Calculations on H added to a Ga vacancy near the interface of amorphous HfO₂ on amorphous InGaZnO₄ (1.0 Å into the amorphous InGaZnO4 from interface 1) with TASK (remark: one site in one model; a metastable level in HSE06; the glass itself may hold the carrier; includes a wider rearrangement of the stack; an unsure charge correction; its depth differs with its charge; the same calculation in HSE06 missed its lab check) yield a thermodynamic charge-state transition energy (+2/+1) measured from the valence band top of amorphous InGaZnO₄ of 0.07 eV. With HSE06, we obtain for O_i near the amorphous SiO₂/amorphous InGaZnO₄ interface, model 2 (6.3 Å into the amorphous InGaZnO4 from interface 2, bonded to 1 Ga + 1 In + 1 Zn at charge +2, bonded to 1 Ga + 1 In + 1 Zn at charge -2) (remark: one site in one model; a metastable level; the glass itself may hold the carrier; the defect moves or rebonds away from this site; its depth differs with its charge; this method missed its lab check) a thermodynamic charge-state transition energy (0/-1) measured from the valence band top of amorphous InGaZnO₄ of 2.09 eV, a trap depth below the conduction band of amorphous InGaZnO₄, 0/-1 transition of 0.53 eV, a thermodynamic charge-state transition energy (0/-1) measured from the valence band top of amorphous SiO₂ of 2.85 eV and a trap depth below the conduction band of amorphous SiO₂, 0/-1 transition of 4.63 eV. Calculations on N substituting for O, with F added, near the a-Al₂O₃/a-InGaZnO₄ interface (6.5 Å into the amorphous InGaZnO4 from interface 1) with HISS (remark: one site in one model; a metastable level in HSE06; the glass itself may hold the carrier; includes a wider rearrangement of the stack; its depth differs with its charge; the same calculation in HSE06 missed its lab check) yield a thermodynamic charge-state transition energy (+1/0) measured from the valence band top of amorphous InGaZnO₄ of 3.38 eV.